First-principles data

Q: What does PET-OMat-S (machine-learned potential) give for β-ZrSi [Cmcm] (+1.2% uniaxial strain along [010])?
A: The lowest optical phonon at the zone centre (negative if imaginary) is 151.5 cm⁻¹.

Task: estimate the HISS result for the Mn-Pt compound MnPt5 [Cmmm, orthorhombic] (-1% biaxial strain in the (010) plane).
Answer: calculated band gap 0.00 eV